Simulation summary

ωB97X-D3(BJ) run on protolytic elimination of CH4 from AlH(CH3O)(CH3) + CH3OH to form AlH(CH3O)2 in the gas phase finished: entropy change of the reaction at 298 K and 1 bar = -26.0 J/(mol K), ΔZPE of reaction = 0.8 kJ/mol
ωB97X-D3(BJ) run on homogeneous gas reaction in which HfI4 and Ga(CH3)3 swap ligands to yield Hf(CH3)I3 and Ga(CH3)2I finished: entropy change of the reaction at 298 K and 1 bar = 25.6 J/(mol K), ΔZPE of reaction = -1.3 kJ/mol
ωB97X-D3(BJ) run on protolytic elimination of HF from RuF5 + HBr to form RuBrF4 in the gas phase finished: entropy change of the reaction at 298 K and 1 bar = -4.9 J/(mol K), ΔZPE of reaction = 4.7 kJ/mol
ωB97X-D3(BJ) run on Co(CH2CHCH2)(CO)2 + N2O → CoO(CH2CHCH2)(CO)2 + N2 (O transfer, gas phase) (remark: a species has a lower, rearranged form) finished: entropy change of the reaction at 298 K and 1 bar = 23.4 J/(mol K), ΔZPE of reaction = -11.4 kJ/mol
ωB97X-D3(BJ) run on abstraction ScBr3(g) + SiCl3(g) → ScBr2(g) + SiBrCl3(g) finished: entropy change of the reaction at 298 K and 1 bar = -14.8 J/(mol K), ΔZPE of reaction = 1.5 kJ/mol
ωB97X-D3(BJ) run on gas-phase addition MoO2(acac)2 + Si2H6 → Mo(SiH3O)2(acac)2, acac: acetylacetonate finished: entropy change of the reaction at 298 K and 1 bar = -146.9 J/(mol K), ΔZPE of reaction = 10.3 kJ/mol
ωB97X-D3(BJ) run on gas-phase abstraction Rh(EtCp)(cod) + CH3 → Rh(cyclo[CH2CH2CHCHCH2CHCHCH])(EtCp) + CH4, cod: 1,5-cyclooctadiene finished: entropy change of the reaction at 298 K and 1 bar = 4.4 J/(mol K), ΔZPE of reaction = 2.0 kJ/mol
ωB97X-D3(BJ) run on the gas-phase protolysis W(CH3)4(NH2)2 + NH3 → W(CH3)3(NH2)3 + CH4 finished: entropy change of the reaction at 298 K and 1 bar = -12.0 J/(mol K), ΔZPE of reaction = 1.7 kJ/mol
ωB97X-D3(BJ) run on homogeneous gas reaction in which CuI and AlH(CH3)2 swap ligands to yield CuH and Al(CH3)2I finished: entropy change of the reaction at 298 K and 1 bar = -8.8 J/(mol K), ΔZPE of reaction = -3.5 kJ/mol
ωB97X-D3(BJ) run on gas-phase abstraction Ti(N(CH3)2)2Cl2 + Cl → Ti(CH3NCH2)(N(CH3)2)Cl2 + HCl finished: entropy change of the reaction at 298 K and 1 bar = 30.5 J/(mol K), ΔZPE of reaction = -13.3 kJ/mol
ωB97X-D3(BJ) run on gas-phase abstraction Pt(MeCp)(CH3)3 + H → Pt(cyclo[C(CH2)CHCHCHCH])(CH3)3 + H2 finished: entropy change of the reaction at 298 K and 1 bar = 17.7 J/(mol K)
PBE0-D3(BJ) run on the gas-phase reaction Mo(CO)5(PH3) → Mo(CO)4(PH3) + CO (remark: this method missed its lab check) finished: entropy change of the reaction at 298 K and 1 bar = 155 J/(mol K)
ωB97X-D3(BJ) run on protolytic elimination of CH4 from Ta(CH3)3Cl2 + PH3 to form Ta(CH3)2(PH2)Cl2 in the gas phase finished: entropy change of the reaction at 298 K and 1 bar = 1.8 J/(mol K), ΔZPE of reaction = 7.3 kJ/mol
ωB97X-D3(BJ) run on gas-phase ligand exchange Ni(CH2CHCH2)Cp + Al(CH3)3 → Ni(CH2CHCH2)(CH3) + Al(CH3)2Cp finished: entropy change of the reaction at 298 K and 1 bar = 19.4 J/(mol K)
ωB97X-D3(BJ) run on the gas-phase ligand exchange Al(N(CH3)2)3 + Al(CH3)3 → Al(N(CH3)2)2(CH3) + Al(N(CH3)2)(CH3)2 finished: entropy change of the reaction at 298 K and 1 bar = 12.1 J/(mol K)
ωB97X-D3(BJ) run on gas-phase abstraction TaH3Cp2 + NH2 → TaH2Cp2 + NH3 finished: entropy change of the reaction at 298 K and 1 bar = 5.5 J/(mol K), ΔZPE of reaction = 14.1 kJ/mol
ωB97X-D3(BJ) run on gas-phase reaction Ru(dmpd)2 + SiH(NH2)3 → RuH(dmpd) + Si(NH2)3(CH(C(CH2)(CH3))2), second reactant: a molecular model of a hydride on nitride; surface modeled: silicon nitride; dmpd: 2,4-dimethylpentadienyl finished: entropy change of the reaction at 298 K and 1 bar = 55.9 J/(mol K), ΔZPE of reaction = -10.7 kJ/mol
ωB97X-D3(BJ) run on the gas-phase ligand exchange Nb((CH3)3CN)(N(CH3)2)3 + Si2H6 → NbH((CH3)3CN)(N(CH3)2)2 + CH3N(CH3)SiH2SiH3 finished: entropy change of the reaction at 298 K and 1 bar = 47.9 J/(mol K), ΔZPE of reaction = 0.1 kJ/mol
PBE0-D3(BJ) run on gas-phase reaction Fe(Me-amd)3 + H2O → Fe(OH)(Me-amd)2 + HMe-amd, Me-amd: N,N'-dimethylacetamidinato (remark: not checked against measurements; a ground state's spin is unsure) finished: entropy change of the reaction at 298 K and 1 bar = 51 J/(mol K)
ωB97X-D3(BJ) run on gas-phase reaction of Sc(N(CH3)2)3 with Si2H6 to form Sc(N(CH3)2)2(SiH3) and SiH3N(CH3)2 finished: entropy change of the reaction at 298 K and 1 bar = 30.8 J/(mol K), ΔZPE of reaction = 2.0 kJ/mol
ωB97X-D3(BJ) run on gas-phase ligand exchange via proton transfer ReF6 + HN(CH3)2 → Re(N(CH3)2)F5 + HF finished: entropy change of the reaction at 298 K and 1 bar = -12.5 J/(mol K), ΔZPE of reaction = -6.1 kJ/mol
ωB97X-D3(BJ) run on homogeneous gas reaction in which TaCl5 and In(CH3)3 swap ligands to yield Ta(CH3)Cl4 and In(CH3)2Cl finished: entropy change of the reaction at 298 K and 1 bar = 4.8 J/(mol K), ΔZPE of reaction = 2.8 kJ/mol
ωB97X-D3(BJ) run on homogeneous gas-phase silylation step ReF6 + Si2Cl6 → Re(SiCl3)F5 + SiCl3F finished: entropy change of the reaction at 298 K and 1 bar = 19.7 J/(mol K), ΔZPE of reaction = 3.6 kJ/mol
ωB97X-D3(BJ) run on the gas-phase ligand exchange ZrF4 + SiCl4 → ZrClF3 + SiCl3F finished: entropy change of the reaction at 298 K and 1 bar = 22.9 J/(mol K), ΔZPE of reaction = 1.3 kJ/mol